DFT results

Al3B5As8 (Cm), -2% biaxial strain in the (010) plane
functional: r2SCAN
largest Al–ligand distance in the first coordination shell: 2.431 Å
(010) out-of-plane strain: 0.938 %